DFT results

Task: estimate the DFT (PBEsol) result for the (001) surface of TmAu2 [I4/mmm] (4.5 Å film).
Answer: density of states within about 0.2 eV of the Fermi level 3.545 states/eV per atom, spin polarisation near the Fermi level -94.37 % and largest spin moment on one atom 1.328 μB

Q: What does DFT (r2SCAN) give for Co₄Ni₃ (110) [Immm, no. 71] (t_film = 10.0 Å)?
A: The density of states within about 0.2 eV of the Fermi level is 0.844 states/eV per atom, the spin polarisation near the Fermi level is -68.06 % and the largest spin moment on one atom is 2.038 μB.

Task: estimate the TASK result for Sc₂TiNbGe₂ (001) [P4̄m2, no. 115] (t_film = 22.0 Å).
Answer: density of states within about 0.2 eV of the Fermi level 0.581 states/eV per atom

Task: estimate the DFT-LDA result for YMoO₃ (100) [Pnma, no. 62] (t_film = 11.8 Å) (remark: not the ground state).
Answer: density of states within about 0.2 eV of the Fermi level 0.650 states/eV per atom, spin polarisation near the Fermi level 11.34 % and largest spin moment on one atom 1.444 μB